DFT results

When a neutral Ge vacancy (site 2 of 2) in K3AuGe4 (Pmmn) (32-atom cell) is calculated with HSE06@PBE, the calculated occupied-unoccupied gap is 0.707 eV.
We ran r2SCAN on Pb substituting for Bi (site 3 of 5) in Bi5SbSe6 (P3m1) (1 in 15) (remark: doubtful: the moment doesn't fit the electron count, so bands are partly filled on this k-mesh) and found that its calculated occupied-unoccupied gap is 0.000 eV.
We ran PBEsol+D3 on Zn2Hg2S3Se (P3m1) and found that its calculated occupied-unoccupied gap is 0.118 eV.
When a neutral Hf self-interstitial in PtHfSi (Pnma) (24-atom cell) is calculated with PBE, the calculated occupied-unoccupied gap is 0.000 eV.
When CdZnO2 (P-4m2) is calculated with PBEsol, the calculated occupied-unoccupied gap is 0.000 eV.
We ran LDA on Ga12In4Te4SbSe11 (P3m1) (remark: doubtful: the moment doesn't fit the electron count, so bands are partly filled on this k-mesh) and found that its calculated occupied-unoccupied gap is 0.000 eV.
When a neutral Re vacancy in Li2IrReO6 (R-3) (40-atom cell) is calculated with revPBE, the calculated occupied-unoccupied gap is 0.000 eV.
When a neutral Ga vacancy in Ga2NAs (P-4m2) (32-atom cell) is calculated with r2SCAN+D3(BJ), the calculated occupied-unoccupied gap is 0.000 eV.
We ran AM05 on a neutral F vacancy (next to 1 Co, 1 Fe and 2 Na) in CoFeNa2F6 (C2/m) (30-atom cell) and found that its calculated occupied-unoccupied gap is 0.000 eV.
When a neutral Ge vacancy (site 3 of 3) in GeSi3 (P1) (24-atom cell) is calculated with PBEsol, the calculated occupied-unoccupied gap is 0.000 eV.
When a neutral Ag vacancy in In2CuAgSe4 (I-4) (32-atom cell) is calculated with PBE, the calculated occupied-unoccupied gap is 0.000 eV.
When Sb substituting for S (next to 1 Mg and 3 Zn) in Mg2Zn2S3Se (P3m1) (under +1.6% of biaxial strain in the (0001) plane (on the ordered crystal's own axes), 16.7% Sb) is calculated with HSE03, the calculated occupied-unoccupied gap is 0.000 eV.